DFT results

GGA-PBEsol predicts that rhombohedral ordered ZnS0.6Se0.4 (11-20) (R3m, no. 160) (5.8 Å film) has an ionization energy of 5.96 eV.

Experiment gives HfC (Fm-3m) a = 4.648 Å (B1). DFT-LDA predicts that rock-salt hafnium carbide (Fm-3m, no. 225) has a unit-cell edge length a of 4.578 Å.

r²SCAN gives Heusler GeMnRh2 (110) (8.5 Å film) (remark: doubtful: it includes the strain energy of another functional's geometry) a γ_surf of 1.53 J m⁻².

optB88-vdW predicts that monoclinic GeSi2 (100) (C2/m, no. 12) (5.8 Å film, hydrogen-capped) has an ionization energy of 5.10 eV.